Computed values

We ran HSE on the (001) surface of TaRh (P2/m) (18.1 Å film) and found that its electronic density of states near the Fermi level (within about 0.2 eV) is 0.704 states/eV per atom.

We ran HSEsol on a V<sub>Ba</sub><sup>0</sup> center in ordered Ba<sub>0.5</sub>Sr<sub>0.5</sub>Zn (#160) (supercell size: 28 atoms) and found that its electronic density of states near the Fermi level (within about 0.4 eV) is 0.769 states/eV per atom.

We ran LDA on the CuGaY<sub>2</sub> (1 1 0) surface (#225) (4.9 Å thick film) and found that its electronic density of states near the Fermi level (within about 0.2 eV) is 0.969 states/eV per atom.

When Fe substituting for Ru in RuPdGa2 (Fm-3m) (1 in 8) is calculated with r²SCAN, the substitution energy is 0.89 eV.

When a sheet of YInSe3 (R3m) (2 layers) is calculated with r2SCAN+D3(BJ) (remark: doubtful), the work function is 3.86 eV.

When a C<sub>N</sub> center (next to 2 Ga and 2 In) in ordered In<sub>0.2</sub>Ga<sub>0.8</sub>N (#44) (sublattice concentration 1/15) is calculated with r²SCAN, the substitution energy is 3.20 eV.

We ran r²SCAN on an Au<sub>Sc</sub><sup>0</sup> center in AgAuPdSc (#119) (vs. pure elements, 32 atoms/cell) and found that its formation energy E<sub>f</sub> is 2.01 eV.

When the AuMgY<sub>2</sub> (1 1 0) surface (#123) (12.9 Å thick film) is calculated with mBEEF, the calculated bandgap energy is 0.00 eV.

When Pb<sub>4</sub>S<sub>5</sub>Sn (#87) is calculated with r²SCAN, the average volume per atom is 26.2 Å^3/atom.

We ran HSE03 on a P<sub>Se</sub> center in PdS<sub>2</sub>SeSi (#12) (sublattice concentration 1/6) and found that its calculated largest energy gap near the Fermi level is 1.202 eV, its calculated occupied-unoccupied gap is 1.202 eV, its M<sub>tot</sub> per cell is 1 Bohr magnetons and its largest local magnetic moment (spin contribution) is 0.288 Bohr magnetons.

We ran r²SCAN on a Ga<sub>Ni</sub><sup>0</sup> center in GaNiZr<sub>4</sub> (#97) (supercell size: 24 atoms) and found that its electronic density of states near the Fermi level (within about 0.4 eV) is 1.066 states/eV per atom.

We ran r2SCAN+SOC on Sn substituting for Ta in Ta2GaC MAX phase (P63/mmc) (1 in 16) and found that its substitution energy is 4.48 eV.

When a V<sub>In</sub><sup>0</sup> center (next to 2 As and 2 P) in As<sub>3</sub>GaIn<sub>3</sub>P (#1) (supercell size: 32 atoms) is calculated with r²SCAN, the average outward displacement of the defect's nearest neighbors is -0.208 Å and the maximum host-atom displacement Δr<sub>max</sub> is 0.445 Å.

We ran HSE on the paramontroseite O<sub>2</sub>V (1 0 0) surface (9.3 Å thick film) and found that its largest local magnetic moment (spin contribution) is 0.943 Bohr magnetons.

When CoNi<sub>2</sub>Pt<sub>2</sub> (#160) is calculated with r²SCAN, the calculated bandgap energy is 0.00 eV.

When BaIn<sub>3</sub>Pt (#129) is calculated with HSE, the calculated bandgap energy is 0.00 eV.

We ran r²SCAN on a Sc<sub>Ti</sub> center (site 1 of 3) in GeTi<sub>5</sub> (#12) (sublattice concentration 1/30) and found that its electronic density of states near the Fermi level (within about 0.4 eV) is 1.127 states/eV per atom.

We ran PET-OMat-S (machine-learned potential) on Al<sub>3</sub>NbPd<sub>2</sub> (#123) and found that its K<sub>0</sub> is 146 GPa.

We ran PET-OMat-S (machine-learned potential) on Zn2SSe (Pmn21) and found that its average volume per atom is 21.8 Å^3/atom.

We ran HSE on GaPPt<sub>5</sub> (#123) and found that its electronic density of states near the Fermi level (within about 0.4 eV) is 0.130 states/eV per atom.

When an Al<sub>Ga</sub><sup>0</sup> center in AlGaPSb (#115) (supercell size: 32 atoms) is calculated with r²SCAN, the average outward displacement of the defect's nearest neighbors is 0.002 Å and the maximum host-atom displacement Δr<sub>max</sub> is 0.011 Å.

When C<sub>8</sub>Mo<sub>3</sub>Si<sub>5</sub> (#160) is calculated with TPSS (remark: doubtful: it includes the strain energy of another functional's geometry), the ΔE<sub>f</sub> is 0.10 eV per atom.

We ran HSE on the Ag<sub>5</sub>Al<sub>2</sub> (1 1 0) surface (#139) (10.8 Å thick film) and found that its work function is 4.39 eV.

We ran N12 on a V<sub>Pt</sub><sup>0</sup> center in Ga<sub>3</sub>PtZr<sub>2</sub> (#194) (supercell size: 36 atoms) and found that its electronic density of states near the Fermi level (within about 0.4 eV) is 0.816 states/eV per atom.